Compound & Case & Theory & Remark & Result \\
\hline
gaseous SnCl3(NEt2) & name: trichloro(diethylamido)tin & binary-encounter-Bethe (BEB) theory on Hartree-Fock orbitals with an ωB97M-V threshold & this method missed its lab check & maximum total electron-impact ionization cross section 24.3 Å² \\
amorphous In-Ga-O with In:Ga = 1:5 & Ga atom (neighbours O at 1.83, 1.84, 1.99 and 2.26 Å; H at 1.57 Å; nearest metal In at 3.05 Å; 1.57 Å from the defect) at interstitial H (charge -1; as H on metal; nearest metals Ga at 1.6 Å, In at 2.1 Å, Ga at 3.0 Å, Ga at 3.0 Å and Ga at 3.3 Å) & LAK on r2SCAN geometries & such values missed their lab check; a learned potential made the glass; usually not the lowest form at this charge; the sign means little, as η is near 1 & ⁷¹Ga quadrupole coupling C_Q (eQV_zz/h) -24.7 MHz; electric field gradient asymmetry parameter 0.95 \\
reaction Sc(acac)3* → Sc(acac)2* + acac* on Al/Sc-terminated Al3Sc(111) precovered with 6.9 H per nm² & 2.03 nm² cell, acac: acetylacetonate & harmonic transition-state theory on r2SCAN+rVV10//rev-vdW-DF2 & the same calculation in rev-vdW-DF2 missed its lab check on clean surfaces' barriers; the search may have missed a lower arrangement of the layer; DFT didn't follow the whole path; may be too fast, as any rise to the separated fragments isn't counted & log10(k$_f$/s⁻¹) at 200 °C -1.1; log10(k$_f$/s⁻¹) at 300 °C 1.5; log10(k$_f$/s⁻¹) at 400 °C 3.4; common logarithm of the reaction probability per surface collision from the gas phase at 300 °C, layer blocking not included -0.7 \\
amorphous InGaZnO_x (In/Ga/Zn molar ratio 1/3/2) & 36 Ga atoms, quenched sample no. 6, free of defects & HSE06 on r2SCAN geometries & such values missed their lab check; a learned potential made the glass & average absolute nuclear quadrupole coupling constant C_Q of ⁷¹Ga across all sites 16.8 MHz; mean absolute value of C_Q (eQV_zz/h) for ⁷¹Ga in the 26 GaO4 units 17.3 MHz; mean absolute value of C_Q (eQV_zz/h) for ⁷¹Ga in the 10 GaO5 units 15.5 MHz \\
polar Pca2₁ phase of HfO$_2$ with 12.5 cat.% Gd and compensating vacancies on 3.12% of O sites & in-plane cell vectors of the polar phase's (111) plane scaled by 0% biaxial strain, own orientation of lowest energy, one special quasi-random Hf$_{28}$Gd$_4$O$_{62}$ cell & r2SCAN+rVV10 & not checked against measurements; 4f levels left out & computed E$_g$ (counting any defect levels) 4.23 eV \\
Ca/Ta co-doped tetragonal HfO$_2$ (P42/nmc) with 6.25% Ca and 12.5% Ta on the cation sites & fully relaxed, single Hf$_{26}$Ta$_4$Ca$_2$O$_{64}$ SQS & HSE06 & not checked against measurements; the tetragonal cell is distorted, and is tetragonal only on average & mean electronic dielectric constant 4.37 \\
amorphous InGaZnO_x (In/Ga/Zn molar ratio 2/3/1) & O atom (bonded to 3 Ga; 2.97 Å from the defect) at an O vacancy (charge +2; the missing O was bonded to 1 In, 2 Ga and 1 Zn; nearest metals Zn at 2.2 Å, Ga at 2.3 Å, Ga at 2.3 Å, In at 2.5 Å and Ga at 3.3 Å) & r2SCAN & such values missed their lab check; a learned potential made the glass; includes a lasting rearrangement of the glass & electric quadrupole coupling constant C_Q of the O-17 nucleus 6.52 MHz; electric field gradient asymmetry parameter 0.32 \\
amorphous Ga-Zn-O with Ga:Zn = 2:1 & O atom (bonded to 2 Ga and 1 Zn; 3.64 Å from the defect) at interstitial H (charge -1; as a hydroxyl; nearest metals Zn at 2.3 Å, Ga at 2.4 Å, Zn at 2.9 Å, Ga at 2.9 Å and Ga at 3.1 Å) & HSE06 on r2SCAN geometries & such values missed their lab check; a learned potential made the glass; metals trap two of the electrons; includes a lasting rearrangement of the glass & electric quadrupole coupling constant C_Q of the O-17 nucleus 5.65 MHz \\